Computed values

KFrF₂ [R-3m]
functional: r²SCAN
ε_s: 7.9

Sc₂O₂S [P6₃/mmc]
functional: PET-OMat-S+D3(BJ) (machine-learned potential)
directionally averaged lattice thermal conductivity κ_L at room temperature: 15.07 W/(m K)
lattice thermal conductivity perpendicular to the c axis at room temperature: 17.61 W/(m K)
lattice thermal conductivity parallel to c (300 K): 9.999 W/(m K)
average lattice thermal conductivity of the isotopically pure crystal at room temperature: 15.26 W/(m K)

Ca₂Si₃GeO₁₀ [P-1]
functional: HSE06
remark: doubtful: it includes the strain energy of another functional's geometry
alloy formation enthalpy from the C2/c parent compounds CaGe₂O₅ and CaSi₂O₅: -18.15 meV atom⁻¹

half-Heusler LuPtBi [F-43m]
functional: WC
near-Fermi-level density of states (DOS, window half-width ≈ 0.2 eV): 0.075 states/eV per atom

LaIn2O4I [P4/mmm]
functional: HSE06
remark: without LO-TO splitting
top zone-centre optical mode: 527 1/cm

CdAg₂SiSeTe₃ [Cm], -3.6% equibiaxial strain in (100)
functional: HSE06
remark: without LO-TO splitting
top zone-centre optical mode: 405 1/cm

Ga3B4P7 [I-4m2]
functional: MACE-MPA-0 (machine-learned potential)
cell volume per atom: 14.9 Å³ per atom

Ga2SbBi [P-4m2]
functional: PET-OMAD-S (machine-learned potential)
remark: without LO-TO splitting
top zone-centre optical mode: 200 1/cm